Computed values

According to r2SCAN+rVV10, the reaction Ru(tmm)(CO)3 → Ru(tmm)(CO)2* + CO* (Ru(tmm)(CO)3 = tricarbonyl(trimethylenemethane)ruthenium) at a full inhibitor layer of 1,3-dimethylimidazol-2-ylidene (bound by IMe → C5H7N2* + ½ H2; 3.4 per nm²) on bare TiN(100) (1.78 nm² cell) (remark: an unconfirmed saddle; its electronic state is in doubt) has a QTAIM charge of the reacting Ti atom at the transition state of 1.86 e, a QTAIM charge of the reacting Ru atom at the transition state of 0.74 e and a QTAIM charge of the reacting C atom at the transition state of 0.86 e.